Calculated properties

[r²SCAN+rVV10] periodic (111) heterostructure of alternating B1-phase MgO and CaO layers, 1/1 cation-layer stacking, stress-free (remark: not checked against measurements): energy relative to 0.5 rock-salt MgO + 0.5 rock-salt CaO = 188.6 meV per formula unit